Calculated properties

With DFT (r2SCAN), we obtain for LaCu2GaGe (I4mm) (on the lattice of LaRh2GaGe) a c-axis resistivity scaling figure of merit (ρ0λ) of 11.57 10⁻¹⁶ Ω m².
Calculations on TaCo2P2 (P-3m1, no. 164) (on the lattice of ZrCo2P2) with DFT (r2SCAN) yield a c-axis resistivity scaling figure of merit (ρ0λ) of 11.62 10⁻¹⁶ Ω m².
With DFT-PBEsol, we obtain for ScHf2Rh3 (P4/mmm, no. 123) a c-axis resistivity scaling figure of merit (ρ0λ) of 7.804 10⁻¹⁶ Ω m².
Calculations on ordered Ge0.8Si0.2 (I4/mmm, no. 139) with DFT-PBEsol yield a c-axis resistivity scaling figure of merit (ρ0λ) of 6.526 10⁻¹⁶ Ω m².
With DFT (r2SCAN), we obtain for Ca2PtNiGe2 (P-4m2, no. 115) a c-axis resistivity scaling figure of merit (ρ0λ) of 32.66 10⁻¹⁶ Ω m².
Calculations on SrPd2P2 (I4/mmm, no. 139) with DFT-PBEsol yield a c-axis resistivity scaling figure of merit (ρ0λ) of 9.934 10⁻¹⁶ Ω m².
Calculations on SrAuSi (I-4m2) with DFT (r2SCAN) yield a c-axis resistivity scaling figure of merit (ρ0λ) of 24.95 10⁻¹⁶ Ω m².
With DFT-PBEsol, we obtain for BaRh2Ge2 (I4/mmm) (on the lattice of BaAg2Ge2) a c-axis resistivity scaling figure of merit (ρ0λ) of 17.98 10⁻¹⁶ Ω m².
Calculations on HfPdZn4 (P6/mmm, no. 191) with DFT (r2SCAN) yield a c-axis resistivity scaling figure of merit (ρ0λ) of 13.67 10⁻¹⁶ Ω m².
Calculations on ordered Ba0.5Ca0.5Si2 (P-3m1, no. 164) with DFT (r2SCAN) yield a c-axis resistivity scaling figure of merit (ρ0λ) of 47.18 10⁻¹⁶ Ω m².
Calculations on Mo3IrPt2 (P4/mmm, no. 123) with DFT-PBEsol yield a c-axis resistivity scaling figure of merit (ρ0λ) of 17.90 10⁻¹⁶ Ω m².
Calculations on Ta2WMo2 (I4mm, no. 107) with DFT (r2SCAN) yield a c-axis resistivity scaling figure of merit (ρ0λ) of 10.62 10⁻¹⁶ Ω m².
Calculations on Au4BP (P4/mmm, no. 123) with DFT-PBEsol yield a c-axis resistivity scaling figure of merit (ρ0λ) of 8.755 10⁻¹⁶ Ω m².
Calculations on CaAl3Zn (I4mm, no. 107) (on the lattice of CaMg3Zn) with DFT (r2SCAN) yield a c-axis resistivity scaling figure of merit (ρ0λ) of 52.90 10⁻¹⁶ Ω m².
Calculations on CaZnSi2 (R-3m, no. 166) with DFT-PBEsol yield a c-axis resistivity scaling figure of merit (ρ0λ) of 30.18 10⁻¹⁶ Ω m².
With DFT (r2SCAN), we obtain for TaAu3Zn2 (P4/mmm) (on the lattice of TaCu3Zn2) a c-axis resistivity scaling figure of merit (ρ0λ) of 17.38 10⁻¹⁶ Ω m².